According to rev-vdW-DF2, ScAlSe3 in Cmc21 has an energy of formation of -1.3 eV per atom.